DFT results

compound  symmetry  system  functional  result
rhombohedral HoBi$_4$Sb$_{12}$  R$\bar{3}$m, No. 166  -  r²SCAN  ΔH$_f$ 0.0 eV/atom
monoclinic ordered Na$_{0.5}$Li$_{0.5}$BO$_2$  P2$_1$/c, No. 14  compare: mixture  PBEsol  E$_g$ (PBEsol) 5.14 eV
LaRh2Ge2  I4/mmm  -  PBE  net magnetization 0.0 μB/atom
ReMn6Ge  Fm-3m  -  r²SCAN  max. atomic moment 3.48 Bohr magnetons; spontaneous magnetization 0.00 T; Fermi-level spin polarization magnitude 0.0 %